{"formula": "a free-standing (011) film of 8 cation layers cut from monoclinic (P21/c) HfO2", "case": "with 1 × (O replaced by 2 Cl) on each face per 37 Å² cell", "xc": "one-shot HSE06 on r²SCAN+rVV10 orbitals and geometries", "remark": "this method missed its lab check; the k-mesh can miss a band edge", "ionization energy from the bulk VBM averaged over both surfaces [eV]": 9.51}
{"formula": "a free-standing (110) film of 8 cation layers cut from polar orthorhombic (Pca21) Hf0.5Zr0.5O2", "case": "polar axis c, Hf and Zr in alternate planes, with 1 × (3 O replaced by 2 N) on each face per 37 Å² cell", "xc": "r²SCAN+rVV10", "remark": "the same calculation in HSE06 missed its lab check; the k-mesh can miss a band edge", "ionization energy from the bulk VBM at the surface with the higher vacuum level [eV]": 6.02, "E_vac − E_VBM(bulk) on the side with the lower vacuum level [eV]": 5.67}
{"formula": "vacuum-separated ZrO₂ (100) slab containing 6 cation planes and constructed from the antipolar orthorhombic structure (space group Pbca)", "case": "indexed with a = 10.1 Å, b = 5.3 Å, c = 5.1 Å, clean slab biaxially strained by +3%", "xc": "HSE06 on r²SCAN+rVV10 geometries", "remark": "not checked against measurements; it may have no barrier to the lower form; only metastable; the k-mesh can miss a band edge", "VBM depth below the mean vacuum level of the two faces [eV]": 8.14, "electron affinity χ (two-surface average) [eV]": 3.30, "calculated E_g (counting any surface states) [eV]": 4.83}